Computed values

## diiron arsenide (space group P4/nmm)
r2SCAN+D3 results
remark: in its own antiferromagnetic order
net magnetic moment μ: 0.00 μB per atom

## hexagonal lanthana (space group P3̄m1)
B3LYP results
computed minimum direct band gap: 5.82 eV
experiment: La2O3 (C-form, Ia-3): optical gap = 5.6 eV (film, onset of strong absorption, UV absorption edge)